{"formula": "LaPdSn2", "sg": "Cmcm", "xc": "r2SCAN meta-GGA", "calculated band-gap energy [eV]": 0.00}
{"formula": "SnMoS2Se2", "sg": "Pm", "case": "at 8 GPa", "xc": "r2SCAN+rVV10", "longest S bond length in the first coordination shell [angstrom]": 2.394, "volume strain ε_V [%]": -14.37}
{"formula": "Ti2PSn", "sg": "P63/mmc", "xc": "vdW-DF2", "min. optical phonon freq. at Γ (imag. as negative) [cm⁻¹]": 68.14}
{"formula": "InAl4P2As3", "sg": "I-4m2", "xc": "SevenNet-0 (machine-learned potential)", "G_Hill [GPa]": 30.87, "aggregate Young's modulus Y (VRH) [GPa]": 80.95, "elastic modulus C11 [GPa]": 121.5, "elastic modulus C12 [GPa]": 39.25, "elastic modulus C13 [GPa]": 55.06, "elastic modulus C33 [GPa]": 102.2}
{"formula": "Nb2Ti4Ta3", "sg": "P-3m1", "xc": "SevenNet-l3i5 (machine-learned potential)", "min. optical phonon freq. at Γ (imag. as negative) [cm⁻¹]": 50.57}
{"formula": "Nb11W", "sg": "Immm", "case": "+0.75% uniaxial strain along [010]", "xc": "HSE06 hybrid DFT", "calculated band-gap energy [eV]": 0.00}
{"formula": "Sr2MnGa2O6", "sg": "R-3m", "case": "at 5 GPa", "xc": "HSE06 hybrid DFT", "calculated band-gap energy [eV]": 0.52}
{"formula": "Rb2LiAlH6", "sg": "Fm-3m", "xc": "HSE06 hybrid DFT", "ΔE_f [eV atom⁻¹]": -0.27}
{"formula": "Sr3MoO6", "sg": "P2_1/c", "case": "+2% biaxial strain in the (100) plane, other dimensions held", "xc": "r2SCAN meta-GGA", "nearest-neighbor distance averaged over all atoms [angstrom]": 2.108, "shortest O nearest-neighbour distance [angstrom]": 1.936, "longest O bond length in the first coordination shell [angstrom]": 1.955}
{"formula": "Nb7Mo", "sg": "P4/mmm", "case": "+1.5% biaxial strain in the (110) plane", "xc": "LDA (VWN)", "density of states N(E) averaged over approximately E_F ± 0.2 eV [states/eV per atom]": 1.312}
{"formula": "BiAlPAs", "sg": "Cm", "xc": "r2SCAN meta-GGA", "volume per atom [Å^3/atom]": 27.3}
{"formula": "Mg2MnSe3", "sg": "Imm2", "case": "at 1 GPa", "xc": "DFT (PBEsol)", "net spin moment [Bohr magnetons per atom]": 0.83}
{"formula": "CrRh4NiGa2", "sg": "P4/mmm", "xc": "WC", "density of states N(E) averaged over approximately E_F ± 0.2 eV [states/eV per atom]": 0.988, "spin polarization around the Fermi energy [%]": -23.26, "largest local spin magnetic moment μ_spin [μ_B]": 2.237}
{"formula": "W4NiGaS8", "sg": "F-43m", "xc": "r2SCAN meta-GGA", "remark": "doubtful: the average over energy may be far from the value at the Fermi level itself, and can even change the other way", "density of states N(E) averaged over approximately E_F ± 0.4 eV [states/eV per atom]": 0.425}
{"formula": "SiGe", "sg": "P-4m2", "case": "+1.5% biaxial strain in the (100) plane", "xc": "Tersoff (force field)", "E_strain [meV per atom]": 5.461, "⟨σ_∥⟩ (tension positive) [GPa]": 2.679}
{"formula": "MgSn3PbSe5", "sg": "Cm", "case": "+1% uniaxial strain along [001]", "xc": "HSE06 hybrid DFT", "calculated direct band gap [eV]": 0.933}